First-principles data

MoAlGe (P3212) was studied in r²SCAN, where its V/N equals 14.9 A^3/atom.
Within r2SCAN+rVV10, an In2Se3-oct/PbFI van der Waals heterostructure is found to have a binding energy E_b of 10.9 meV Å⁻², an interface spacing of 3.62 Å and an interface dipole Δ of 0.154 eV.
a BaAg5 (11-21) [P6/mmm] contact to BeS (110) [F-43m] was studied in r2SCAN+rVV10 with HSE06 band edges (remark: this method failed a lab check: a barrier's change between two metals on one substrate), where its electron injection barrier equals 1.50 eV and its hole injection barrier equals 2.58 eV.
Fm-3m Ag(111) on P63/m Sr3GaN3(0001) was studied in r2SCAN+rVV10 with HSE06 band edges (remark: this method failed a lab check: a barrier's change between two metals on one substrate), where its electron injection barrier equals -0.0521 eV and its hole injection barrier equals 1.47 eV.